DFT results

Q: What does RPBE give for Pt5TiSi (P4/mmm, no. 123) (reactions: hydrogen, pH: 0)?
A: The UL(HER) from RPBE is -0.10 V and the ΔG_H* (RPBE) is -0.10 eV.